Calculated properties

compound	space group	case	functional	result
Zr2SiSb3	#115	-	DFT (PBEsol)	resistivity–mean free path product in the basal plane 19.99 10⁻¹⁶ Ω m²; ρ × λ parallel to the c axis 89.56 10⁻¹⁶ Ω m²; ν_H 0.231; longitudinal wave speed c_L in a polycrystal 5.158 km/s; transverse sound velocity v_t of the polycrystalline aggregate 3.051 km/s; Θ_D (elastic) 361.9 K
TaZnGaAl	#119	-	r2SCAN meta-GGA	resistivity–mean free path product in the basal plane 16.16 10⁻¹⁶ Ω m²; ρ × λ parallel to the c axis 13.82 10⁻¹⁶ Ω m²
SrCuSi	#187	on the lattice of SrGaSi	r2SCAN meta-GGA	resistivity–mean free path product in the basal plane 11.10 10⁻¹⁶ Ω m²; ρ × λ parallel to the c axis 49.39 10⁻¹⁶ Ω m²
ScTiAuGa	P4mm	on the lattice of ScTiIrGa	r2SCAN meta-GGA	resistivity–mean free path product in the basal plane 10.21 10⁻¹⁶ Ω m²; ρ × λ parallel to the c axis 18.52 10⁻¹⁶ Ω m²
TiMoNi	#107	-	r2SCAN+rVV10	resistivity–mean free path product in the basal plane 10.17 10⁻¹⁶ Ω m²; ρ × λ parallel to the c axis 16.40 10⁻¹⁶ Ω m²